Simulation summary

Q: What does LDA give for AlCuRu2 (#123)?
A: The calculated E_gap is 0.0 eV.

Q: What does r2SCAN give for AgCuFr2S3O (#8)?
A: The calculated E_gap is 1.0 eV.

Q: What does r2SCAN give for Mg2NiAg3 (R-3m)?
A: The calculated E_gap is 0.0 eV.

Task: estimate the LDA (VWN) result for AgW4 (#139).
Answer: calculated E_gap 0.0 eV

Task: estimate the HSE06 result for Cu2YMg (#123) (same cell size and shape as MgScCu2).
Answer: calculated E_gap 0.0 eV

Q: What does HISS give for SnZn2AuNa (#107) (same cell size and shape as SrAuZn2Sn)?
A: The calculated E_gap is 0.0 eV.

Q: What does vdW-DF3-opt1 give for L12 zirconium trialuminide (#221)?
A: The calculated E_gap is 0.0 eV.
In the lab, ZrAl3 (tetragonal, I4/mmm) shows a band gap of 0 eV (a metal, no gap).

Task: estimate the HISS+SOC result for Ge3Si5 (#160).
Answer: calculated E_gap 1.3 eV